{"compound": "gaseous RuCl(OH)", "system": "name: chloro(hydroxo)ruthenium", "method": "ωB97M-V//ωB97X-D3(BJ)", "remark": "not checked against measurements", "VIE [eV]": 9.91, "adiabatic ionisation energy [eV]": 9.18, "vertical electron affinity [eV]": 1.98, "EA (adiabatic) [eV]": 2.11, "anion VDE [eV]": 2.20}
{"compound": "gas-phase reaction Pt(acnac)2 → Pt(acnac) + acnac", "system": "acnac: 4-methylamino-3-penten-2-onato", "method": "a collision-limit estimate on CCSD(T)//PBE0-D3(BJ)", "remark": "not checked against measurements", "upper-limit estimate of log10(k_∞ / s⁻¹) at T = 200 °C": -31.1, "upper-limit estimate of log10(k_∞ / s⁻¹) at T = 300 °C": -21.8, "upper-limit estimate of log10(k_∞ / s⁻¹) at T = 400 °C": -15.2}
{"compound": "zinc blende AlN with Zn on 2.08% of the cation sites and O on 2.08% of the anion sites", "system": "stress-free, one quasi-random Al47ZnN47O cell", "method": "r2SCAN+rVV10", "effective CN of Al": 4.0, "d_mean(Al), bond length [Å]": 1.889, "effective CN of Zn": 3.6, "d_mean(Zn), bond length [Å]": 1.992, "effective CN of N": 4.0, "d_mean(N), bond length [Å]": 1.890}
{"compound": "SiI3N(C(CH3)(NCH3))(CH3)* → Me-amd* + SiI3* on the Ni/Si-terminated NiSi(111) surface", "system": "Me-amd: N,N'-dimethylacetamidinate", "method": "optB88-vdW//rev-vdW-DF2", "remark": "the same calculation in rev-vdW-DF2 missed its lab check; a lower path, on which other bonds change too, may exist; only an estimate, as no saddle converged", "E_TS relative to the gas-phase reactant [eV]": -0.59}
{"compound": "tetragonal P42/nmc Hf0.5Zr0.5O2 with Al substituting 6.25% of the cation sites and charge-compensating vacancies on 1.56% of the O sites", "system": "Hf15Zr15Al2O63 SQS supercell, one configuration, matched to the polar phase's (001) plane at 0% biaxial strain, own lowest-energy orientation", "method": "HSE06 on r2SCAN+rVV10 geometries", "remark": "not checked against measurements; the tetragonal cell is distorted, and is tetragonal only on average", "HOMO energy relative to the polar Pca2_1 film, anion-aligned [eV]": -0.11, "conduction band minimum relative to that of the polar Pca21 film (aligned at the anions) [eV]": 0.36}
{"compound": "bare Cu(111) surface relative to amorphous HfO2 with 6.7 OH nm⁻²", "system": "initial uptake of methoxo(methyl)bis(methylcyclopentadienyl)hafnium after the inhibitor 3-hexyne (100 Pa; a full layer wherever it stays), under 10 Pa of precursor", "method": "transition-state theory on optB88-vdW//r2SCAN+rVV10 (no better than guessing on published processes)", "remark": "r2SCAN+rVV10 missed its lab check on sticking probabilities; first steps on ideal surfaces, not a film's selectivity; one patch of a glass that a learned potential made; the limits are for a further step that takes 1 s or no time; this approach missed its lab check on selectivity; uptake on Cu(111) is rough; uptake on HfO2 may be too low", "lower limit of log10 of the uptake-rate ratio Cu(111)/HfO2 at 150 °C": -10.3, "lower limit of log10 of the uptake-rate ratio Cu(111)/HfO2 at 250 °C": -9.7, "lower limit of log10 of the uptake-rate ratio Cu(111)/HfO2 at 350 °C": -6.5, "upper limit of log10(R_Cu(111)/R_HfO2) for uptake at 150 °C": -1.0, "upper limit of log10(R_Cu(111)/R_HfO2) for uptake at 250 °C": -0.9, "upper limit of log10(R_Cu(111)/R_HfO2) for uptake at 350 °C": -0.9}
{"compound": "amorphous InZnO_x (In/Zn = 1/3)", "system": "Zn atom (bonded to 4 O; 3.18 Å from the defect) at interstitial H (charge -1; as a hydroxyl; nearest metals Zn at 2.4 Å, In at 2.5 Å, Zn at 2.6 Å, In at 2.6 Å and Zn at 2.8 Å)", "method": "r2SCAN meta-GGA", "remark": "not checked against measurements; a learned potential made the glass; metals trap two of the electrons, and in HSE06 such forms are almost never as stable as charge +1; includes a lasting rearrangement of the glass; without the cell's charged background, about 0.2 eV higher per unit of positive charge; with the core hole its sign may differ", "initial-state Zn 1s core-level binding energy shift relative to the Zn average in the defect-free film [eV]": -0.13, "initial-state chemical shift of the Zn 1s XPS binding energy from the same atom's defect-free value [eV]": 0.02}
{"compound": "cubic YHg", "space_group": "Pm-3m", "method": "r2SCAN + Boltzmann transport with electron-phonon scattering", "remark": "this method missed its lab check", "ρ_ph(295 K) [micro-ohm cm]": 33.6, "electron mean free path at 295 K, ρλ/ρ_ph [nm]": 3.76}
{"compound": "amorphous 5:1:6 indium-gallium-zinc oxide", "system": "O atom (bonded to 1 In and 3 Zn; 3.04 Å from the defect) at an O vacancy holding one H (charge +1; as H on metal; the missing O was bonded to 1 In, 1 Ga and 1 Zn; nearest metals Ga at 1.8 Å, Zn at 2.0 Å, In at 2.5 Å, Zn at 3.3 Å and In at 3.8 Å)", "method": "r2SCAN meta-GGA", "remark": "such values missed their lab check; a learned potential made the glass", "oxygen-17 quadrupolar coupling C_Q [MHz]": 1.39, "asymmetry η_Q of the quadrupole coupling tensor": 0.50}
{"compound": "reaction TaF* + H* → Ta* + HF* on N-terminated ε-TaN(10-11)", "method": "rev-vdW-DF2", "remark": "this method missed its lab check; freeing the products takes more than this barrier; a reactant or product has no intact minimum", "activation energy E_a (reference: reactants adsorbed separately) [eV]": 3.54}
{"compound": "reaction AlH(CH3CH(CH3)O)* → AlH* + CH3CH(CH3)O* on Al-terminated γ-TiAl(110)", "method": "rev-vdW-DF2", "remark": "this method puts whole depositions too far uphill", "reaction energy for separately adsorbed reactants and products [eV]": 0.20}
{"compound": "the aqueous cleavage of the Ge-H bond of GeH(GeH3)2-H (a cluster model of germanium) by HO2⁻ (keeping its O-O bond)", "system": "3 further explicit waters, etchant at 1 mol/L, direct path with no adduct", "method": "ωB97M-V/SMD//B3LYP-D4", "remark": "this method missed its lab check; ωB97M-V's barriers for Ge and SiGe are far above those from measured etch rates", "Δ‡G at 25 °C (greatest increase from the reactants or any preceding local minimum) [kJ mol⁻¹]": 132.5, "decadic logarithm of the Eyring–Polanyi rate per bond in s⁻¹ at 25 °C with etchant at 1 mol dm⁻³": -10.4, "log10 k_Eyring (second order, per bond, k in L mol⁻¹ s⁻¹, dilute limit, 25 °C)": -10.4}
{"compound": "gas-phase dissociative ionization e⁻ + BMe(NH3) → BMe⁺ + NH3 + 2 e⁻", "method": "PBE0-D3(BJ)//ωB97X-D3(BJ)", "remark": "not checked against measurements", "thermochemical threshold E_th(0 K) [eV]": 9.02}
{"compound": "SiH3 adsorbed on Si-terminated IrSi(011) (axes b < a < c) precovered with 3.2 (Cp) per nm²", "system": "surface cell area 1.57 nm²", "method": "rev-vdW-DF2", "Bader net charge Q_ads [e]": 0.55, "ΔΦ (after minus before adsorption) [eV]": -0.04, "top harmonic vibrational frequency of the adsorbed species [cm-1]": 2114}
{"compound": "amorphous SiO2 surface bearing 4.1 OH groups per nm²", "system": "tetrakis(tert-butoxo)hafnium adsorbed on a full inhibitor layer of bis(dimethylamino)dimethylsilane (bound by SiMe2(NMe2)2 + H* → SiC4H12N* + C2H7N; 2.1 per nm²), 1.45 nm² supercell", "method": "transition-state theory on ωB97M-V//r2SCAN+rVV10", "remark": "not checked against measurements; crowded by its periodic images; one patch of a glass that a learned potential made; the slab has a lower form; with estimated vibrations", "Arrhenius E_a for molecular desorption at 250 °C [eV]": 0.96, "150 °C rate constant for desorption as the intact molecule, as log10(k/s⁻¹)": 9.3, "250 °C rate constant for desorption as the intact molecule, as log10(k/s⁻¹)": 11.6, "350 °C rate constant for desorption as the intact molecule, as log10(k/s⁻¹)": 13.0}
{"compound": "gas-phase reaction Sn(hfac)2 + H2O → Sn(OH)(hfac) + Hhfac", "system": "hfac: hexafluoroacetylacetonato", "method": "r2SCAN-D4//PBE0-D3(BJ)", "remark": "not checked against measurements", "enthalpy change of the reaction at 298 K [kJ mol⁻¹]": 58.5}